Computed values

Formula, Symmetry, System, Method, Remark, Result
γ-Ca2GeO4, -, aluminum replacing germanium (Al_Ge), r2SCAN with HSE06 band edges, further charges may be stable, unpaired electron number in the q = 0 state 1; unpaired electron number in the q = -1 state 0.00
Bi1 F5, I4/m, hafnium replacing bismuth (Hf_Bi), r2SCAN+rVV10 with HSE06 band edges, -, unpaired electron number in the q = +1 state 0.00; unpaired electron number in the q = 0 state 1; unpaired electron number in the q = -1 state 0.00
celestine (SrSO4), Pnma, "N on O's site, site 8d at 0.08 0.02 0.81", r2SCAN with HSE06 band edges, -, unpaired electron number in the q = +2 state 1; unpaired electron number in the q = 0 state 1; unpaired electron number in the q = -1 state 0.00
InGaS3, Cmc21, Mg on Ga's site, r2SCAN+rVV10 with HSE06 band edges, further charges may be stable, unpaired electron number in the q = +3 state 0.00; unpaired electron number in the q = +1 state 0.00; unpaired electron number in the q = 0 state 1; unpaired electron number in the q = -1 state 0.00
Ag2 Al2 Se3 Te1, C2, "selenium vacancy (V_Se), Wyckoff 4c, x = 0.25, y = 0.27, z = 0.71", r2SCAN+rVV10 with HSE06 band edges, -, unpaired electron number in the q = +2 state 0.00; unpaired electron number in the q = 0 state 0.00; unpaired electron number in the q = -1 state 1
Hg1 Na2 O2, I4/mmm, mercury-on-sodium antisite defect (Hg_Na), r2SCAN with HSE06 band edges, -, unpaired electron number in the q = +1 state 0.00; unpaired electron number in the q = 0 state 1; unpaired electron number in the q = -1 state 0.00
Ba2 O16 Zr7, R-3, oxygen self-interstitial (O_i), r2SCAN with HSE06 band edges, further charges may be stable, unpaired electron number in the q = +2 state 0.00; unpaired electron number in the q = 0 state 0.00; unpaired electron number in the q = -1 state 1; unpaired electron number in the q = -2 state 0.00
PKU-5 (Al4B6O15), -, "B vacancy, site 9b at 0.18 0.04 0.31", r2SCAN with HSE06 band edges, -, unpaired electron number in the q = +2 state 1; unpaired electron number in the q = +1 state 0.00; unpaired electron number in the q = 0 state 1; unpaired electron number in the q = -1 state 0.00; unpaired electron number in the q = -2 state 1; unpaired electron number in the q = -3 state 0.00
scheelite-type HfGeO4, -, hafnium vacancy (V_Hf), r2SCAN with HSE06 band edges, further charges may be stable, unpaired electron number in the q = +3 state 1; unpaired electron number in the q = +2 state 0.00; unpaired electron number in the q = 0 state 0.00; unpaired electron number in the q = -3 state 1; unpaired electron number in the q = -4 state 0.00
Ag2 Al1 In1 O4, P-3m1, silver vacancy (V_Ag), r2SCAN with HSE06 band edges, further charges may be stable, unpaired electron number in the q = 0 state 1; unpaired electron number in the q = -1 state 0.00
Al1 Ca3 N3, P2_1/c, nitrogen-on-aluminum antisite defect (N_Al), r2SCAN with HSE06 band edges, -, unpaired electron number in the q = +2 state 0.00; unpaired electron number in the q = 0 state 0.00; unpaired electron number in the q = -1 state 1; unpaired electron number in the q = -2 state 2; unpaired electron number in the q = -3 state 1; unpaired electron number in the q = -4 state 0.00
delafossite CuGaO2, -, carbon replacing oxygen (C_O), r2SCAN with HSE06 band edges, -, unpaired electron number in the q = 0 state 2; unpaired electron number in the q = -1 state 1; unpaired electron number in the q = -2 state 0.00
Ba2 C2 F3 O6 Y1, Pbcn, "sulfur replacing fluorine (S_F), crystallographic site 8d, x/a = 0.09, y/b = 0.15, z/c = 0.58", r2SCAN with HSE06 band edges, further charges may be stable, unpaired electron number in the q = +3 state 0.00; unpaired electron number in the q = +1 state 0.00; unpaired electron number in the q = 0 state 1; unpaired electron number in the q = -1 state 0.00
chalcopyrite ZnGeAs2, -, oxygen replacing arsenic (O_As), r2SCAN with HSE06 band edges, -, unpaired electron number in the q = 0 state 1; unpaired electron number in the q = -1 state 0.00
In1 Mg2 N4 P1, Pmn2_1, iron replacing magnesium (Fe_Mg), r2SCAN with HSE06 band edges, -, unpaired electron number in the q = +1 state 5; unpaired electron number in the q = 0 state 4
Mg2Ti3O8, P63mc, interstitial Ti, r2SCAN with HSE06 band edges, further charges may be stable, unpaired electron number in the q = +4 state 0.00; unpaired electron number in the q = +3 state 1; unpaired electron number in the q = +2 state 0.00
Cd1 Se4 Zn3, P-4m2, selenium-on-cadmium antisite defect (Se_Cd), r2SCAN+rVV10 with HSE06 band edges, -, unpaired electron number in the q = +2 state 0.00; unpaired electron number in the q = +1 state 1; unpaired electron number in the q = 0 state 0.00; unpaired electron number in the q = -1 state 1; unpaired electron number in the q = -2 state 0.00
Pt1 S2, R-3m, arsenic replacing sulfur (As_S), r2SCAN+rVV10 with HSE06 band edges, further charges may be stable, unpaired electron number in the q = 0 state 1; unpaired electron number in the q = -1 state 0.00
Mg1 O1, Fm-3m, scandium replacing magnesium (Sc_Mg), r2SCAN with HSE06 band edges, further charges may be stable, unpaired electron number in the q = +1 state 0.00; unpaired electron number in the q = 0 state 1
pyrochlore Y2Ge2O7, Fd-3m, "O vacancy, site 48f at 0.42 0.12 0.12", r2SCAN with HSE06 band edges, further charges may be stable, unpaired electron number in the q = +2 state 0.00; unpaired electron number in the q = 0 state 0.00; unpaired electron number in the q = -1 state 1; unpaired electron number in the q = -2 state 0.00
Ba1 Mg1 O7 Te2, Ama2, hydrogen interstitial defect (H_i), r2SCAN with HSE06 band edges, -, unpaired electron number in the q = +1 state 0.00; unpaired electron number in the q = 0 state 1; unpaired electron number in the q = -1 state 0.00
monoclinic ZnWO4, -, zinc vacancy (V_Zn), r2SCAN with HSE06 band edges, -, unpaired electron number in the q = +3 state 1; unpaired electron number in the q = +2 state 2; unpaired electron number in the q = -2 state 0.00
Ta2Sb2S7, Imm2, "N on S's site, site 4d at 0 0.11 0.85", r2SCAN+rVV10 with HSE06 band edges, further charges may be stable, unpaired electron number in the q = 0 state 1; unpaired electron number in the q = -1 state 0.00
Al2 Mg1 O6 Ti1, R3, "oxygen vacancy (V_O), Wyckoff site 9b, x = 0.06, y = 0.7, z = 0.28", r2SCAN with HSE06 band edges, further charges may be stable, unpaired electron number in the q = +2 state 0.00; unpaired electron number in the q = +1 state 1; unpaired electron number in the q = 0 state 0.00